First-principles data

crystal  space group  functional  shear modulus [GPa]  modulus of elasticity [GPa]  negative ratio of transverse to axial strain  volumetric mass density [g/cm^3]  bulk modulus −V(∂P/∂V) [GPa]  universal anisotropy factor A_U  experiment
Mg3NF3  Pm-3m  r²SCAN  92.4  220  0.19  3.21  120  0.01  density 3.18 g/cm³ (cubic, X-ray density, powder X-ray diffraction)